Calculated properties

[DFT-r2SCAN] Fe2Rh6Al3Ga [I4mm]: volume = 13.3 Å³/atom
[DFT-PBEsol] Sn₃SeS₂ [C2/m]: volume = 24.5 Å³/atom
[SevenNet-0+D3(BJ) (machine-learned potential)] Zn₃Be₂Se₄Te [R3m]: volume = 21.4 Å³/atom
[PET-OMat-S (machine-learned potential)] Al₄Rh₂Cu [Cmmm]: volume = 14.8 Å³/atom